Compound & Symmetry & Case & Theory & Remark & Result \\
\hline
indium phosphide InP & F-43m, cubic & iron on the indium sublattice at the P-core 90° Shockley partial dislocation, Burgers vector 1/6⟨112⟩, line along ⟨110⟩, glide plane (111), core structure: glide set, with the double-period reconstruction, one defect per 16.7 Å of line & HSE06 on r2SCAN geometries & the same calculation in r2SCAN missed its lab check in Si & binding energy to the dislocation (positive if they attract, charge 0) 0.21 eV \\
gallium antimonide GaSb & F-43m, cubic & sulfur on the antimony sublattice at the Ga-core 30° Shockley partial dislocation, Burgers vector 1/6⟨112⟩, line along ⟨110⟩, glide plane (111), core structure: glide set, with its core atoms paired along the line, one defect per 17.3 Å of line & r2SCAN meta-GGA & this method missed its lab check in Si; includes the potential of a charged line, which depends on the cell & binding energy to the dislocation (positive if they attract, Fermi level 0.09 eV above the valence band) 0.47 eV; binding energy to the dislocation (positive if they attract, Fermi level 0.36 eV above the valence band) 0.47 eV \\
SiC & F-43m, cubic & nickel on the silicon sublattice at the C-core 90° Shockley partial dislocation, Burgers vector 1/6⟨112⟩, line along ⟨110⟩, glide plane (111), core structure: glide set, with the double-period reconstruction, one defect per 12.3 Å of line & r2SCAN meta-GGA & this method missed its lab check in Si & binding energy to the dislocation (positive if they attract, Fermi level 0.52 eV above the valence band) 1.40 eV; binding energy to the dislocation (positive if they attract, Fermi level 1.72 eV above the valence band) 1.26 eV \\
Si & Fd-3m, cubic & calcium interstitial at the 30° Shockley partial, Burgers vector 1/6⟨112⟩, line along ⟨110⟩, glide plane (111), core structure: glide set, with its core atoms paired along the line, one defect per 15.4 Å of line & r2SCAN meta-GGA & this method missed its lab check & binding energy to the dislocation (positive if they attract, charge +2) 2.57 eV \\
gallium arsenide GaAs & F-43m, cubic & Ni substituting for Ga at the As core of the full 60° dislocation, Burgers vector 1/2⟨110⟩, line along ⟨110⟩, glide plane (111), core structure: glide set, with a 5/7 ring and a single period, one defect per 16.0 Å of line & r2SCAN meta-GGA & this method missed its lab check in Si; includes the potential of a charged line, which depends on the cell; an electronic state is unsure & binding energy to the dislocation (positive if they attract, Fermi level 0.16 eV above the valence band) 1.07 eV; binding energy to the dislocation (positive if they attract, Fermi level 0.72 eV above the valence band) 0.46 eV \\
gallium nitride GaN & P63mc, hexagonal & Co replacing Ga at an edge-type threading dislocation with an a-type Burgers vector, Burgers vector 1/3⟨11-20⟩, line along [0001], glide plane (1-100), core structure: 5/7 ring, one defect per 10.4 Å of line & r2SCAN meta-GGA & this method missed its lab check in Si; an electronic state is unsure & binding energy to the dislocation (positive if they attract, Fermi level 51% of the way up the gap, charge +1 at the core and -1 in the bulk) 1.83 eV; binding energy to the dislocation (positive if they attract, charge +1) 2.84 eV; binding energy to the dislocation (positive if they attract, charge 0) 1.69 eV \\